formula & space group & system & functional & remark & result & experiment \\
\hline
MgHf4N5 & I4/m, no. 87 & - & PBEsol & - & energy of formation -1.87 eV/atom & - \\
IrRu4Ag3 & P3m1, no. 156 & on the lattice of IrCo4Ag3 & r2SCAN & - & density of states within about 0.2 eV of the Fermi level 0.610 states/eV per atom & - \\
K2CuAgHf2Se6 & Amm2 & - & rev-vdW-DF2 & - & energy of formation -1.08 eV/atom & - \\
MnCo2Ni & I-4m2, no. 119 & on the lattice of WCo2Ni & PBEsol & - & density of states within about 0.2 eV of the Fermi level 1.716 states/eV per atom; mean Fermi velocity 1.812 10⁵ m/s; spin polarisation near the Fermi level 1.34 %; largest spin moment on one atom 2.691 μB & - \\
HfZr2S6 & P-31m, no. 162 & - & r2SCAN+D3(BJ) & - & volume 22.5 Å³/atom & - \\
Cr3RuAl4 & P4/mmm, no. 123 & - & mBEEF & - & energy of formation -0.35 eV/atom & - \\
SrLa2Te2F4 & I4/mmm, no. 139 & +2% uniaxial strain along [001] & PET-OMat-S (machine-learned potential) & - & volume 21.7 Å³/atom & - \\
LiIrPb2O6 & R3, no. 146 & - & PBEsol & - & elastic constant C33 58.27 GPa; elastic constant C44 29.32 GPa; Poisson's ratio (Hill average) 0.288; longitudinal speed of sound in a polycrystal 3.357 km/s; transverse speed of sound in a polycrystal 1.833 km/s; elastic Debye temperature 262.2 K & - \\
ReRuFeAl & F-43m, no. 216 & - & PBEsol & - & bulk modulus 262 GPa & - \\
InGa3N2As2 & Cm, no. 8 & at 3 GPa & PET-MAD-S 1.6 (machine-learned potential) & - & volume 17.2 Å³/atom & - \\
WPtSe2Te2 & P-3m1, no. 164 & - & r2SCAN+rVV10 & - & calculated band gap 0.00 eV & - \\
tantalum(V) oxide & Pbam, no. 55 & -2% uniaxial strain along [100] & PET-OMAD-S+D3(BJ) (machine-learned potential) & - & energy relative to the unstrained cell 0.377 meV/atom; uniaxial stress, positive in tension -0.382 GPa & - \\
rutile-type silicon dioxide & - & - & HSE06+BSE & - & refractive index at 589 nm with excitons 1.812 & refractive index = 1.8 (stishovite, at 589 nm, single value) \\
C4H6N2S4 & P-1 & at 1 GPa & HSE06+D3 & - & calculated band gap 1.84 eV & - \\
Cr4Cu2CN & Pmm2 & +1.5% uniaxial strain along [001] & MS1 & doubtful & net moment 0.56 μB/atom & - \\
calcium dioxide & C2/c, no. 15 & - & HSE06 & - & calculated smallest direct gap 5.425 eV & - \\